Q: What does MS-PBEl give for Ag (biaxial ε∥ = +1.5%, (111) plane) (remark: doubtful: the k-mesh, or the interpolation on it, may be too coarse)?
A: The energy relative to the unstrained cell is 3.576 meV/atom and the mean in-plane stress, positive in tension is 2.377 GPa.

Q: What does HSE06@PBE give for GaB3N4 (Imm2)?
A: The calculated smallest direct gap is 3.625 eV.